Computed values

TiWN [No. 109], (110) slab, 7.4 Å thin film by PET-MAD-S 1.6 (machine-learned potential) => E_surf 3.27 J m-2